Simulation summary

Calculations on the reaction Ni(CH2CHCH2)(Cp)* + H* → Ni(Cp)* + CH3CHCH2* on Al/Ni-terminated NiAl(110) precovered with 10.7 H per nm² (A = 0.94 nm²) with optB88-vdW//rev-vdW-DF2 (remark: the same calculation in rev-vdW-DF2 missed its lab check on clean surfaces' barriers; the path may rise further; only an estimate, as no saddle converged) yield an activation barrier from the separately adsorbed reactants of 0.25 eV.
Calculations on the aqueous oxidation of the Si-B bond of SiH2(OH)-BH3⁻ (a cluster model of boron-doped silicon) by ClO⁻ (3 further explicit waters, etchant at 1 mol/L, one-step oxidation) with PBE0-D3(BJ)/SMD//B3LYP-D4 (remark: this method missed its lab check; continuum solvation is poor at so high a charge; only the oxidant's O transfer was searched, and its Cl transfer may be much faster) yield a Gibbs energy barrier at 25 °C (largest rise from the reactants or any minimum reached first) of 77.3 kJ/mol and a log10 of the Eyring rate per bond in s⁻¹ (25 °C, 1 mol/L of etchant) of -0.8.
Calculations on a Ga atom (bonded to 4 O; 3.07 Å from the defect) (the lower in shift of 2 such) at an O vacancy (charge +2; the missing O was bonded to 2 Ga and 1 Zn; nearest metals Ga at 1.8 Å, Zn at 2.3 Å, Ga at 2.4 Å, Ga at 3.1 Å and Ga at 3.1 Å) in amorphous Ga-Zn oxide (Ga:Zn = 2:1) with r2SCAN (remark: not checked against measurements; a learned potential made the glass; without the cell's charged background, about 0.2 eV higher per unit of positive charge; with the core hole its sign may differ) yield an initial-state Ga 1s binding-energy shift (relative to its element's mean in the defect-free film) of 0.23 eV and an initial-state Ga 1s binding-energy shift (relative to the same atom without the defect) of -0.03 eV.
With HSE06, we obtain for Au on Si's site with added H near the interface of SiO2 on Si0.75Ge0.25(001) strained to Si (located in Si$_{0.75}$Ge$_{0.25}$, interface 1 at a distance of 3.6 Å) (remark: one site in one model; this method missed its lab check) an isotropic Si-29 hyperfine coupling of the atom with the most spin (charge state +1) of -139.0 MHz.